Simulation summary

* Y2ScAlN4 (space group C2/m): HSE12 computed maximum bandgap in the neighbourhood of the Fermi energy 1.619 eV, computed energy of the lowest unoccupied state relative to the highest occupied state 1.619 eV
* Fe₅Pd₇(100) (space group C2/m, monoclinic), 19.8 Å film: DFT (PBEsol) total magnetic moment per atom 1.42 Bohr magnetons per atom
* HfMoSn₂Se₈ (space group C2/m, monoclinic), nanosheet, 1 layer: r2SCAN+rVV10 (remark: not the ground state) avg. NN distance rNN 2.630 Å, vertical height h between the lowest and highest atoms 3.210 Å, lattice parameter a 7.359 Å, b-axis length 13.33 Å
* LaAu₃In₄ (space group P4/mmm, tetragonal), Inᵢ⁰, 32-atom cell: r2SCAN meta-GGA average DOS within approximately ±0.4 eV of the Fermi level 0.343 states/eV per atom
* Hf₂Zr₂V₃Fe₃W₂ (space group R3m, rhombohedral): BEEF-vdW total magnetic moment per atom 0.31 Bohr magnetons per atom
* Ba₃FeTa₂O₉ (space group P-3m1, trigonal): r2SCAN+rVV10 (remark: doubtful: the run may have ended in a false, metastable or unconverged electronic or spin state) average DOS within approximately ±0.4 eV of the Fermi level 0.171 states/eV per atom, spin polarisation in the vicinity of the Fermi level -99.94 %
* Pd4Au4Bi, (100) film, about 9 Å thick (on the ordered crystal's own axes), with Li for the outermost Au: HISS vacuum work function 3.93 eV
* Mg₈Ag₂In(010) (space group Imm2, orthorhombic), 7.1 Å film: r2SCAN meta-GGA avg. NN distance rNN 2.832 Å, separation of the film's two opposite outermost atomic planes 5.831 Å, shortest interatomic distance 2.741 Å